Computed values

β-silver tetraiodocadmate in I-42m, (100) biaxial strain, ε = -2.4% | r²SCAN | lattice parameter c 12.40 Å | ρ 5.230 g cm⁻³ | average nearest-neighbor distance 2.822 Å | shortest bond length from Ag to its first coordination sphere 2.835 Å | largest Ag–ligand distance in the first coordination shell 2.842 Å | εzz (z normal to the (100) plane) 3.245 %
Ga4PAs2Sb in Pmm2 | GFN1-xTB (tight binding) | modulus of rigidity (Hill average) 29.91 GPa | Young's modulus (Voigt–Reuss–Hill average) 76.80 GPa | polycrystalline Poisson's ratio ν (Hill average) 0.284 | Vickers hardness (empirical model) 4.516 GPa | longitudinal sound velocity vl (polycrystalline) 4.507 km s⁻¹ | polycrystalline transverse sound velocity 2.475 km s⁻¹
MnRuNiAl in F-43m, uniaxial strain ε = +2.25% along [001] | HSE | near-Fermi-level density of states (DOS, window half-width ≈ 0.2 eV) 0.353 states/eV per atom | spin polarisation of the electronic states near the Fermi level 25.98 % | largest local spin magnetic moment μ_spin 3.998 μB | total energy per atom referenced to zero strain 3.751 meV per atom | longitudinal stress in uniaxial tension (+) or compression (−) 3.999 GPa
LaSn3P4 in Pm-3m | GGA-PBEsol | formation energy -0.33 eV per atom
LiHfPtIn in F-43m | DFT-LDA | hole effective mass (harmonic mean over directions) 0.599 m_e
CsNa2BN2 in I4/mmm | PET-MAD-S 1.6 (machine-learned potential) | formation energy -0.67 eV per atom
ordered Si0.5Ge0.5 in Pnnm | GGA-PBEsol | average volume per atom 21.2 Å3/atom
Mg2ScAg in P4mm | r²SCAN | average volume per atom 20.8 Å3/atom
HfZrZn in P6_3/mmc | r2SCAN+rVV10 | calculated electronic band gap 0.00 eV
NbNi in P4/mmm, in the unit cell of NbPt | TPSS | calculated electronic band gap 0.00 eV
BaPt2BAs in I4mm | r2SCAN+D3(BJ) | near-Fermi-level density of states (DOS, window half-width ≈ 0.2 eV) 0.534 states/eV per atom
CoIr7 in Fm-3m | r²SCAN | magnetic moment per atom 0.43 μ_B/atom